r2SCAN+rVV10 gives luzonite-type AlGa3As4 a modulus of rigidity (G) of 47 GPa and an elastic modulus of 116 GPa.
r2SCAN+rVV10 gives In2NiTb [Cmcm] a modulus of rigidity (G) of 47 GPa and an elastic modulus of 121 GPa.
r2SCAN+rVV10 predicts that In4As3S [I-42m] has a modulus of rigidity (G) of 12 GPa and an elastic modulus of 34 GPa.
r2SCAN predicts that Be2PN3 [Cmc2_1] has a modulus of rigidity (G) of 195 GPa and an elastic modulus of 456 GPa.
r2SCAN gives Cu3Ho3Sb4 [I-43d] a modulus of rigidity (G) of 56 GPa and an elastic modulus of 138 GPa.
r2SCAN predicts that ZnBaOSe [P6_3mc] has a modulus of rigidity (G) of 25 GPa and an elastic modulus of 66 GPa.
r2SCAN predicts that NbAl11La6O28 [C2] has a modulus of rigidity (G) of 54 GPa and an elastic modulus of 144 GPa.
r2SCAN+U gives A-site-ordered perovskite YCu3Mn4O12 [Im-3] a modulus of rigidity (G) of 111 GPa and an elastic modulus of 286 GPa.
r2SCAN+rVV10 gives Sn2NaP2 [R-3m] a modulus of rigidity (G) of 12 GPa and an elastic modulus of 34 GPa.
r2SCAN predicts that CaZr4N5 [I4/m] has a modulus of rigidity (G) of 162 GPa and an elastic modulus of 395 GPa.
r2SCAN predicts that CuPdHf4 [P4/mmm] has a modulus of rigidity (G) of 51 GPa and an elastic modulus of 136 GPa.
r2SCAN+U gives Au2NiGeO4 [P2/m] a modulus of rigidity (G) of 60 GPa and an elastic modulus of 162 GPa.
r2SCAN+rVV10 gives Sc3As2S [C2/m] a modulus of rigidity (G) of 67 GPa and an elastic modulus of 164 GPa.
r2SCAN+rVV10 predicts that wurtz-stannite CdCu2SiSe4 has a modulus of rigidity (G) of 25 GPa and an elastic modulus of 68 GPa.
r2SCAN predicts that BiLa3Te2 [P-3m1] has a modulus of rigidity (G) of 28 GPa and an elastic modulus of 72 GPa.
r2SCAN predicts that Y2ZrO5 [Pnma] has a modulus of rigidity (G) of 64 GPa and an elastic modulus of 165 GPa.
r2SCAN gives CuScSe2 [C2/m] a modulus of rigidity (G) of 34 GPa and an elastic modulus of 86 GPa.
r2SCAN+rVV10 predicts that Ni4Sc3Si4 [Immm] has a modulus of rigidity (G) of 104 GPa and an elastic modulus of 254 GPa.
r2SCAN gives KPdP [P213] a modulus of rigidity (G) of 21 GPa and an elastic modulus of 57 GPa.
r2SCAN gives Zr5Mg2O12 [P-1] a modulus of rigidity (G) of 76 GPa and an elastic modulus of 200 GPa.
r2SCAN predicts that Cu2GeTeS2 [Cc] has a modulus of rigidity (G) of 31 GPa and an elastic modulus of 81 GPa.
r2SCAN gives Pd4Ca3Ge4 [Immm] a modulus of rigidity (G) of 30 GPa and an elastic modulus of 82 GPa.
r2SCAN+rVV10 gives Ga2ZnTeSe3 [P2/m] a modulus of rigidity (G) of 18 GPa and an elastic modulus of 46 GPa.
r2SCAN+rVV10 predicts that AuGaSn [P4/nmm] has a modulus of rigidity (G) of 14 GPa and an elastic modulus of 40 GPa.
r2SCAN gives GaZn3Ba4 [Pmm2] a modulus of rigidity (G) of 11 GPa and an elastic modulus of 28 GPa.
r2SCAN+rVV10 predicts that AgMgGaSe3 [Cm] has a modulus of rigidity (G) of 15 GPa and an elastic modulus of 42 GPa.
r2SCAN gives Pd3Ca2Sb4 [I4/mmm] a modulus of rigidity (G) of 20 GPa and an elastic modulus of 53 GPa.
r2SCAN predicts that ZrMn6Si6 [P6/mmm] has a modulus of rigidity (G) of 132 GPa and an elastic modulus of 315 GPa.
r2SCAN predicts that Sn7Sc3 [Cmmm] has a modulus of rigidity (G) of 28 GPa and an elastic modulus of 74 GPa.
r2SCAN predicts that Sn4Rh6Ac [P-6m2] has a modulus of rigidity (G) of 55 GPa and an elastic modulus of 148 GPa.
r2SCAN predicts that AlGaSb2 [P-4m2] has a modulus of rigidity (G) of 33 GPa and an elastic modulus of 83 GPa.
r2SCAN+U+rVV10 predicts that IrFeBr6 [P-31c] has a modulus of rigidity (G) of 13 GPa and an elastic modulus of 33 GPa.